r2SCAN gives MgVO3 (magnesium vanadium oxide) (space group P-1, No. 2) (treated as non-magnetic) an energy of formation of -2.8 eV per atom. r2SCAN+rVV10 gives Ba6SnO2 (barium tin oxide) (space group C2/m, No. 12) an energy of formation of -1.4 eV per atom. HSEsol gives zirconium(IV) sulfide (ZrS2) (space group Pnnm, No. 58) an energy of formation of -1.6 eV per atom. In the lab, ZrS2 (hexagonal, P-3m1) shows a formation enthalpy of -577.4 kJ/mol, or -1.995 eV/atom (298 K). r2SCANh gives Ge15OsO32 (space group C2, No. 5) an energy of formation of -1.7 eV per atom. r2SCAN predicts that Zn2SnSiAs4 (space group I-4) has an energy of formation of -0.3 eV per atom. r2SCAN predicts that Ru3Ta7O20 (space group Cmmm) has an energy of formation of -2.5 eV per atom. r2SCANh predicts that Sc2HfPb2N2 (scandium hafnium lead nitride) (space group P-3m1, No. 164) has an energy of formation of -1.3 eV per atom. r2SCAN gives CsPd9Ag6S2 (cesium palladium silver sulfide) (space group P-3, No. 147) an energy of formation of -0.2 eV per atom.